Simulation summary

Formula & Symmetry & Method & Remark & net spin moment [μB per atom] \\
\hline
CoFe3IrS13 & P21 & r2SCAN meta-GGA & - & 0.00 \\
GdFeNi2Cu2 & Cmmm & r2SCAN meta-GGA & - & 0.66 \\
GaGe8As & Imm2 & r2SCAN meta-GGA & - & 0.00 \\
LaNb3O6 & P6322 & r2SCAN meta-GGA & - & 0.00 \\
Be4HfN4 & I4/m & r2SCAN meta-GGA & - & 0.00 \\
K2BeGeS4 & C2 & r2SCAN meta-GGA & - & 0.00 \\
ErYSe2 & P4/mmm & r2SCAN meta-GGA & 4f moments left out & 0.00 \\
RuAl6Ge2 & P-62m & r2SCAN meta-GGA & - & 0.00 \\
LaFeC2 & Amm2 & r2SCAN meta-GGA & - & 0.00 \\
RbScTiV2O8 & Cm & r2SCAN+U & the magnetic order is undecided & 0.15 \\
Nb4As3Se & P-6m2 & r2SCAN meta-GGA & - & 0.00 \\
InGe2Te4 & R-3m & rVV10 & - & 0.00 \\
Nb2Ru4CdSn & I41/amd & r2SCAN+rVV10 & - & 0.00 \\
LaY3SnSb3 & Pm-3m & r2SCAN meta-GGA & - & 0.00 \\
Nb3V5O20 & P4/n & r2SCAN+U & - & 0.00 \\
pyrochlore La2Ti2O7 & - & r2SCAN meta-GGA & - & 0.00 \\
NiPb2 & P42/mnm & r2SCAN meta-GGA & - & 0.00 \\
(NO)(AsF6) & P1 & r2SCAN+rVV10 & - & 0.00 \\
K5MnZrNbO5F6 & P-421m & r2SCAN+rVV10 & - & 0.00 \\
Mg3AlHfTi3N8 & R-3m & r2SCAN meta-GGA & - & 0.00 \\
Ba3SrBi3 & R3c & r2SCAN+rVV10 & - & 0.00 \\
AgScTe2 & P3m1 & HSE06 hybrid DFT & - & 0.00 \\
Sc7Zn2B10 & Cmmm & r2SCAN meta-GGA & - & 0.00 \\
ZnAl2SnAs4 & I-4 & r2SCAN meta-GGA & - & 0.00 \\